DFT results

When B on N's site next to Be on B's site in h-BN (P63/mmc) (at the measured lattice, charge 0, spin 1/2, about Cs symmetry, nucleus: Be with 3 N at 1.59 to 1.92 Å, part of the defect, 2.15 Å from the atom with the most spin) is calculated with r²SCAN on HSE06 geometries, the A_iso(⁹Be) is -5.99 MHz, the ⁹Be anisotropic hyperfine parameter b (A∥ = a + 2b) is -1.60 MHz and the local spin population from Voronoi analysis is 0.084 electrons.
When the Be_Ga–Ca_Ga complex in beta-Ga₂O₃ (C2/m, No. 12) (charge -1, spin 1/2, on the Ga site with 4 O at a mean 1.84 Å and the Ga site with 6 O at a mean 2.00 Å, about C1 symmetry, nucleus: Be with 4 O at 1.63 to 1.73 Å, part of the defect, 1.73 Å from the atom with the most spin) is calculated with DFT-HSE06, the A_iso(⁹Be) is 3.71 MHz, the ⁹Be anisotropic hyperfine parameter b (A∥ = a + 2b) is -1.38 MHz, the ⁹Be quadrupole coupling constant is 0.71 MHz, the electric field gradient asymmetry parameter is 0.12, the local spin population from Voronoi analysis is -0.007 electrons and the s-orbital spin population in the atom's PAW sphere is -0.003 electrons.
We ran DFT-HSE06 on Be on C's site next to Ge on C's site in C (Fd-3m) (charge -1, spin 1/2, about C3v symmetry, nucleus: Be with 3 C at 1.61 Å and 1 Ge at 1.88 Å, part of the defect, 1.88 Å from the atom with the most spin) and found that its A_iso(⁹Be) is -22.6 MHz, its ⁹Be anisotropic hyperfine parameter b (A∥ = a + 2b) is -4.52 MHz, its ⁹Be quadrupole coupling constant is 1.92 MHz, its electric field gradient asymmetry parameter is 0.00, its local spin population from Voronoi analysis is 0.208 electrons and its s-orbital spin population in the atom's PAW sphere is 0.017 electrons.
When the Be_Si–Cl_C complex in 4H-SiC (4H polytype, charge 0, spin 1/2, on the hexagonal site of C and the quasi-cubic site of Si, about C1 symmetry, nucleus: Be with 3 C at 1.80 to 1.81 Å and 1 Cl at 2.23 Å, part of the defect, 3.89 Å from the atom with the most spin) is calculated with PBEsol on HSE06 geometries, the A_iso(⁹Be) is -0.06 MHz, the ⁹Be anisotropic hyperfine parameter b (A∥ = a + 2b) is -0.10 MHz, the ⁹Be quadrupole coupling constant is 1.98 MHz and the local spin population from Voronoi analysis is 0.004 electrons.
When the Be_Ga–Vac_As complex in GaAs (charge -1, spin 1/2, about Cs symmetry, nucleus: Be with 3 As at 2.20 to 2.21 Å, part of the defect, 4.31 Å from the atom with the most spin) is calculated with DD-PBE0 on HSE06 geometries (remark: this charge is never the stable one), the A_iso(⁹Be) is -0.06 MHz, the ⁹Be anisotropic hyperfine parameter b (A∥ = a + 2b) is -0.08 MHz, the ⁹Be quadrupole coupling constant is 1.68 MHz and the local spin population from Voronoi analysis is 0.003 electrons.